DFT results

Task: estimate the optB88-vdW result for Zn3InAlSe3S3 (P1).
Answer: orientationally averaged effective hole mass (harmonic average) 0.721 m₀ and energy of mixing ΔE_mix (reference states: Zn3InAlSe6 and Zn3InAlS6, both in space group R3) 5.194 meV/atom

Task: estimate the SCAN result for TiMnRhGe (F-43m).
Answer: orientationally averaged effective hole mass (harmonic average) 0.382 m₀

Task: estimate the PBEsol result for SnPbSe4O12 (P-1).
Answer: orientationally averaged effective hole mass (harmonic average) 2.506 m₀, maximum zone-centre phonon frequency ω_max of the modelled cell 837.3 cm⁻¹ and energy of mixing ΔE_mix (reference states: SnSe2O6 and PbSe2O6, both in space group P21/c) 0.593 meV/atom

Task: estimate the PBEsol result for Li2InAlSe4 (I-4).
Answer: orientationally averaged effective hole mass (harmonic average) 0.579 m₀, isotropic shear modulus μ (Hill approximation) 15.04 GPa, Hill Young's modulus EH 39.62 GPa, second-order elastic constant C11 48.23 GPa and second-order elastic constant C12 25.86 GPa

Task: estimate the r2SCAN result for Hg2InAlBr4 (Cm).
Answer: orientationally averaged effective hole mass (harmonic average) 0.306 m₀, isotropic shear modulus μ (Hill approximation) 3.78 GPa, Hill Young's modulus EH 9.97 GPa, νH 0.320 and longitudinal sound speed in the polycrystalline material 1.661 km/s

Q: What does LDA give for Pb4SnSe2Te3 (R3m) (remark: doubtful)?
A: The orientationally averaged effective hole mass (harmonic average) is 0.116 m₀.

Task: estimate the r2SCAN result for RbInI2 (C2/c).
Answer: orientationally averaged effective hole mass (harmonic average) 0.529 m₀ and maximum zone-centre phonon frequency ω_max of the modelled cell 87.59 cm⁻¹

Q: What does PBEsol give for NaBO2 (Cc) (remark: doubtful)?
A: The orientationally averaged effective hole mass (harmonic average) is 2.651 m₀.

Task: estimate the PBEsol result for Na4BaSb2 (R-3m).
Answer: orientationally averaged effective hole mass (harmonic average) 0.481 m₀, isotropic shear modulus μ (Hill approximation) 15.55 GPa, Hill Young's modulus EH 38.42 GPa, second-order elastic constant C11 53.23 GPa and second-order elastic constant C12 14.92 GPa

Task: estimate the r2SCAN result for GaAl2As2Bi (Cm) (remark: doubtful).
Answer: orientationally averaged effective hole mass (harmonic average) 0.114 m₀

Task: estimate the r²SCAN+D3(BJ) result for SeAs2O6F2 (P-3).
Answer: orientationally averaged effective hole mass (harmonic average) 3.214 m₀ and maximum zone-centre phonon frequency ω_max of the modelled cell 863.7 cm⁻¹

Q: What does TASK give for CaSr2As2 (P-3m1)?
A: The orientationally averaged effective hole mass (harmonic average) is 0.489 m₀.

Task: estimate the r2SCAN result for CsMg2Cd2Bi3 (P4mm) (remark: doubtful: the gap is so narrow that the bands may be inverted).
Answer: orientationally averaged effective hole mass (harmonic average) 0.211 m₀

Q: What does rVV10 give for Na3Ba3AsSb2 (P-62m)?
A: The orientationally averaged effective hole mass (harmonic average) is 0.248 m₀, the isotropic shear modulus μ (Hill approximation) is 18.62 GPa, the Hill Young's modulus EH is 45.92 GPa, the second-order elastic constant C11 is 48.12 GPa and the second-order elastic constant C12 is 16.36 GPa.

Q: What does LDA give for ZnSnS3 (R-3)?
A: The orientationally averaged effective hole mass (harmonic average) is 0.489 m₀.

Task: estimate the LDA result for Sr2MgZr3N6 (C2/m).
Answer: orientationally averaged effective hole mass (harmonic average) 0.427 m₀

Q: What does r2SCAN give for Ir4As4Te3Se (R3)?
A: The orientationally averaged effective hole mass (harmonic average) is 0.355 m₀, the maximum zone-centre phonon frequency ω_max of the modelled cell is 258.6 cm⁻¹ and the energy of mixing ΔE_mix (reference states: IrAsTe and IrAsSe, both in space group P213) is 19.68 meV/atom.

Task: estimate the PBEsol result for AgInGeTe2S2 (C2).
Answer: orientationally averaged effective hole mass (harmonic average) 0.236 m₀, isotropic shear modulus μ (Hill approximation) 14.57 GPa, Hill Young's modulus EH 37.54 GPa, maximum zone-centre phonon frequency ω_max of the modelled cell 350.9 cm⁻¹, energy of mixing ΔE_mix (reference states: AgInGeS4 and AgInGeTe4, both in space group I-4) 11.84 meV/atom and νH 0.288

Q: What does PBEsol give for BeOsSi (I4mm)?
A: The orientationally averaged effective hole mass (harmonic average) is 0.309 m₀, the isotropic shear modulus μ (Hill approximation) is 202.4 GPa, the Hill Young's modulus EH is 480.0 GPa, the second-order elastic constant C11 is 479.2 GPa and the second-order elastic constant C12 is 137.8 GPa.

Task: estimate the r²SCAN+D3(BJ) result for InGaS2 (R3m).
Answer: orientationally averaged effective hole mass (harmonic average) 0.497 m₀

Task: estimate the r2SCAN result for AgMg2AlO4 (I-42m).
Answer: orientationally averaged effective hole mass (harmonic average) 1.957 m₀

Q: What does PBEsol give for AlInPSb (Cm)?
A: The orientationally averaged effective hole mass (harmonic average) is 0.140 m₀, the isotropic shear modulus μ (Hill approximation) is 30.15 GPa, the Hill Young's modulus EH is 77.48 GPa, the maximum zone-centre phonon frequency ω_max of the modelled cell is 417.7 cm⁻¹, the energy of mixing ΔE_mix (reference states: Al2PSb and In2PSb, both in space group Cm) is -6.003 meV/atom and the νH is 0.285.

Q: What does PBEsol give for Li2Ga2Se3Te (C2)?
A: The orientationally averaged effective hole mass (harmonic average) is 0.402 m₀, the isotropic shear modulus μ (Hill approximation) is 15.95 GPa, the Hill Young's modulus EH is 41.67 GPa, the νH is 0.306 and the longitudinal sound speed in the polycrystalline material is 3.603 km/s.

Q: What does r²SCAN+D3(BJ) give for LaCu2BiO2Se2 (P4mm)?
A: The orientationally averaged effective hole mass (harmonic average) is 1.068 m₀.